Simulation summary

TiNb2Ge6 (space group C222), neutral point defect V(Ge) (next to 5 Ge, 4 Nb and 1 Ti), 36-atom cell, from the pure elements by PBEsol → formation energy E_f 2.28 eV
ordered ZnSe0.375Te0.625 (space group Cm), neutral point defect Se(Te) (site 3 of 5), 32-atom cell, from the pure elements by MACE-MPA-0+D3(BJ) (machine-learned potential) → formation energy E_f -0.58 eV
LaScNiS3 (space group P21/m), neutral point defect V(Ni), 24-atom cell, from the pure elements by PBEsol → formation energy E_f 0.29 eV
In3AlN3As (space group P3m1), neutral As-on-In antisite (site 2 of 3), 32-atom cell, from the pure elements by HSE06 (remark: doubtful: it includes the strain energy of another functional's geometry) → formation energy E_f 2.70 eV
Nb2Cr (space group I4/mmm), neutral point defect Nb(Cr), 27-atom cell, Cr-rich by PBEsol → formation energy E_f 0.09 eV
Ir2CuAl4 (space group R-3m), neutral Cu vacancy, 49-atom cell, from the pure elements by HSE06 (remark: doubtful: it includes the strain energy of another functional's geometry) → formation energy E_f 0.87 eV
CeTe2 (space group P4/nmm), neutral point defect V(Te) (8-fold site), 24-atom cell, Ce-rich by PBEsol → formation energy E_f -1.35 eV
V3Al (space group Fm-3m), neutral Al vacancy, 32-atom cell, V-rich by SCAN+rVV10 (remark: doubtful: it includes the strain energy of another functional's geometry) → formation energy E_f 2.22 eV
NaRuBi2O6 (space group R3), neutral point defect V(Bi) (site 1 of 2), 30-atom cell, from the pure elements by SCAN (remark: doubtful: it includes the strain energy of another functional's geometry) → formation energy E_f 4.22 eV
Mn3Sn2S2 (space group R-3m), neutral point defect V(S), 28-atom cell, from the pure elements by MACE-MPA-0 (machine-learned potential) → formation energy E_f 2.05 eV
Al7As5Sb2 (space group I-4m2), neutral point defect O(i), 28-atom cell, from the pure elements by rev-vdW-DF2 (remark: doubtful: it includes the strain energy of another functional's geometry) → formation energy E_f -2.40 eV
LuPd2Si2 (space group I4/mmm), neutral Pd vacancy, 25-atom cell, from the pure elements by r2SCAN+SOC → formation energy E_f 1.88 eV
Ag3Zn4Al4 (space group P-1), neutral H interstitial, 33-atom cell, from the pure elements by r²SCAN → formation energy E_f 0.66 eV
TlNiGaF6 (space group P312), neutral point defect Tl(i), 27-atom cell, from the pure elements by mBEEF (remark: doubtful: it includes the strain energy of another functional's geometry) → formation energy E_f 1.76 eV
PtPdAg14 (space group Amm2), neutral point defect V(Ag) (site 5 of 7), 32-atom cell, from the pure elements by r2SCAN+D3(BJ)-ATM (remark: doubtful: it includes the strain energy of another functional's geometry) → formation energy E_f 1.28 eV
Mo4AgCuAl10 (space group Pmmm), neutral point defect Al(Mo) (site 1 of 3), 32-atom cell, from the pure elements by r²SCAN → formation energy E_f 2.09 eV
Ti3VSi2Ge2 (space group Pmmm), neutral point defect Vac(Ge), 32-atom cell, from the pure elements by vdW-DF2 (remark: doubtful: it includes the strain energy of another functional's geometry) → formation energy E_f 0.61 eV
LaFeSi2 (space group P21/m), neutral point defect B(i), 32-atom cell, from the pure elements by r²SCAN → formation energy E_f 1.74 eV
Tl2SiSe3 (space group P-1), neutral Se vacancy (site 1 of 3), 36-atom cell, from the pure elements by MACE-MPA-0 (machine-learned potential) → formation energy E_f 1.85 eV
In2Ga3As5 (space group Cm), neutral Ga interstitial, 30-atom cell, from the pure elements by optB88-vdW (remark: doubtful: it includes the strain energy of another functional's geometry) → formation energy E_f 2.46 eV
LaSi2TaO8 (space group I-4), neutral point defect Si(i), 24-atom cell, from the pure elements by LDA (remark: doubtful: it includes the strain energy of another functional's geometry) → formation energy E_f 3.91 eV
SrPdSb (space group P63/mmc), neutral Sr-on-Sb antisite, 24-atom cell, from the pure elements by SCAN+rVV10 (remark: doubtful: it includes the strain energy of another functional's geometry) → formation energy E_f 2.34 eV
ordered AlAs0.75Sb0.25 (space group I212121), neutral point defect H(i), 32-atom cell, from the pure elements by HSE06 (remark: doubtful: it includes the strain energy of another functional's geometry) → formation energy E_f 2.21 eV
NbMo2Se6, neutral point defect Nb(Mo) (site 2 of 2) in a sheet, 27-atom cell, from the pure elements by r2SCAN+D3(BJ) (remark: doubtful: it includes the strain energy of another functional's geometry) → formation energy E_f -0.58 eV